Simulation summary

compound & space group & functional & result \\
\hline
orthorhombic In₃Te & #59 & r2SCAN+rVV10 & interband ε2 (3 eV) 15; interband ε2 (5 eV) 3.7 \\
tetragonal Mg₃Ir₄Si & #139 & r2SCAN & interband ε2 (0.5 eV) 29; interband ε2 (0.75 eV) 9.2; interband ε2 (1 eV) 4.6; interband ε2 (1.25 eV) 5.2; interband ε2 (1.5 eV) 6.9; interband ε2 (2 eV) 13 \\
LiIrIn2 & Fm-3m & r2SCAN & interband ε2 (0.5 eV) 24; interband ε2 (0.75 eV) 28; interband ε2 (1 eV) 13; interband ε2 (1.25 eV) 6.1; interband ε2 (1.5 eV) 3.9; interband ε2 (2 eV) 7.6 \\
Mg8RhPd2 & C2/m & r2SCAN & interband ε2 (0.5 eV) 94; interband ε2 (0.75 eV) 59; interband ε2 (1 eV) 35; interband ε2 (1.25 eV) 22; interband ε2 (1.5 eV) 15; interband ε2 (2 eV) 10 \\
cubic Eu₃HgO & #221 & r2SCAN+rVV10 & interband ε2 (3 eV) 5.3; interband ε2 (5 eV) 6.2 \\
orthorhombic BaMg₅Zn₂ & #71 & r2SCAN & interband ε2 (0.5 eV) 74; interband ε2 (0.75 eV) 42; interband ε2 (1 eV) 30; interband ε2 (1.25 eV) 26; interband ε2 (1.5 eV) 25; interband ε2 (2 eV) 17 \\
tetragonal CaZn₂Ge₂ & #139 & r2SCAN & interband ε2 (0.5 eV) 9.6; interband ε2 (0.75 eV) 7.6; interband ε2 (1 eV) 9.6; interband ε2 (1.25 eV) 14; interband ε2 (1.5 eV) 14; interband ε2 (2 eV) 27 \\
tetragonal BaYSn₂ & #123 & r2SCAN & interband ε2 (3 eV) 12; interband ε2 (5 eV) 7.0 \\
HfNbPt4 & C2/m & r2SCAN & interband ε2 (0.5 eV) 14; interband ε2 (0.75 eV) 14; interband ε2 (1 eV) 17; interband ε2 (1.25 eV) 16; interband ε2 (1.5 eV) 14; interband ε2 (2 eV) 15 \\
hexagonal CeIrGeH & #187 & r2SCAN & interband ε2 (0.5 eV) 33; interband ε2 (0.75 eV) 24; interband ε2 (1 eV) 31; interband ε2 (1.25 eV) 31; interband ε2 (1.5 eV) 35; interband ε2 (2 eV) 16 \\
monoclinic Pd₄PtAg₃ & #12 & r2SCAN & interband ε2 (0.5 eV) 64; interband ε2 (0.75 eV) 42; interband ε2 (1 eV) 34; interband ε2 (1.25 eV) 28; interband ε2 (1.5 eV) 23; interband ε2 (2 eV) 16 \\
NiRhZnIn & Pmmm & r2SCAN & interband ε2 (3 eV) 7.3; interband ε2 (5 eV) 9.6 \\
rhombohedral Y₈C₃NSe₄ & #166 & r2SCAN & interband ε2 (3 eV) 4.5; interband ε2 (5 eV) 7.7 \\
tetragonal LaAuGa₃ & #107 & r2SCAN & interband ε2 (0.5 eV) 35; interband ε2 (0.75 eV) 71; interband ε2 (1 eV) 36; interband ε2 (1.25 eV) 35; interband ε2 (1.5 eV) 32; interband ε2 (2 eV) 25 \\
tetragonal Mg₂Rh₅B₂Sb & #127 & r2SCAN & interband ε2 (3 eV) 15; interband ε2 (5 eV) 7.3 \\
Ta5Nb2 & I4/mmm & r2SCAN & interband ε2 (3 eV) 17; interband ε2 (5 eV) 17 \\